Computed values

A C atom (bonded to O and Ru, and to 3 Mo of the surface) of intact adsorbed tricarbonyl(1,3-cyclohexadiene)ruthenium on 0.5 ML O(3-fold hollow)/Mo(110)-(2×1) (0.89 nm⁻² coverage) was studied in r²SCAN ΔSCF on r²SCAN+rVV10 geometries (remark: not checked against measurements; at best metastable, as a reacted form is lower), where its core-level C 1s binding-energy shift (relative to C bonded to O and Ru in gaseous Ru(chd)(CO)3, after adding the adsorbate-free surface's work function) equals -3.19 eV, its initial-state part of the C 1s shift (relative to C bonded to O and Ru in gaseous Ru(chd)(CO)3, after adding the adsorbate-free surface's work function) equals 0.40 eV and its final-state (screening) part of the C 1s shift (relative to C bonded to O and Ru in gaseous Ru(chd)(CO)3, after adding the adsorbate-free surface's work function) equals -3.59 eV. The band of the rock of CH3 bonded to Si (mixed with the motion of the slab's own bonds; the higher in wavenumber of 2 such; 11 modes per cell) on amorphous SiO2 with 4.1 Si-CH3 per nm² (simulation cell of 1.5 nm²) was studied in rev-vdW-DF2 (remark: such values missed their lab check in r2SCAN+rVV10; one small patch, and a learned potential made the glass; less sure, as it couples to atoms that were held), where its harmonic band position averaged over modes with intensities as weights equals 798 cm^-1. Within r²SCAN with half a core hole, an O atom (neighbours Ga at 1.87 Å (which has 4 O), Ga at 1.92 Å (5 O), In at 2.09 Å (5 O); 2.91 Å from the defect) at an O vacancy (charge 0; the missing O was bonded to 2 In and 1 Ga; nearest metals In at 1.4 Å, Ga at 1.7 Å, In at 2.2 Å, Ga at 3.7 Å and Ga at 3.7 Å) in amorphous InGaZnO4 (1 eV broadening, energy scale calibrated to ZnO's measured peak) (remark: not checked against measurements; a learned potential made the glass) is found to have an O K-edge absorption intensity at the top of peak 1 of 4 (as a cross section) of 0.39 Mb, a peak absorption cross section at the oxygen K edge (2nd peak out of 4) of 1.15 Mb, an O K-edge XANES peak cross-section (peak 3 of 4) of 1.04 Mb and an O K-edge XAS peak cross-section (peak 4 of 4) of 0.74 Mb. Within PBEsol ΔSCF on r²SCAN+rVV10 geometries, a surface Hf atom (bonded to 6 O, and to N of the adsorbate; 1.4 Å below the adsorbate-free surface's top heavy atom) beside intact adsorbed Zr(NMe2)4 on amorphous HfO2 bearing 6.7 OH groups per square nanometer (0.84 nm⁻² coverage) (remark: its lab check passed, but had no case like this; one small patch, and a learned potential made the glass; at best metastable, as a reacted form is lower; a bond of the surface opens; less sure for a transition metal in a compound) is found to have a Hf 4f7/2 chemical shift referenced to the substrate's own Hf 4f7/2 line of 0.47 eV. NH3 adsorbed on a full inhibitor layer of acetic acid (bound by AcOH → C2H3O2* + ½ H2; 7.6 per nm²) on Ru(0001) (clean surface) (supercell area of 1.57 nm²) was studied in RPBE//r²SCAN+rVV10 (remark: r2SCAN+rVV10 missed its lab check on layers' densities and losses; includes a rearrangement of the surface), where its energy change on adsorption of the intact molecule (negative if bound) equals 1.02 eV. The oxygen–selenium complex (O(i)–Se(Si)) in elemental silicon (charge +2, Cs symmetry, local vibrational mode: the 2nd highest of 2, mostly of atoms other than the defect's O) was studied in RPBE at r²SCAN's lattice, where its vibrational wavenumber in the harmonic approximation using a cell with 64 sites and a single k point equals 622 cm^-1. Within RPBE on rescaled PBEsol geometries, the crystal surface cut parallel to the (3 2 -1) plane of cubic elemental tantalum (No. 229) (vicinal to (110), no surface reconstruction) (remark: not checked against measurements) is found to have a surface energy per unit area of 2.46 J/m².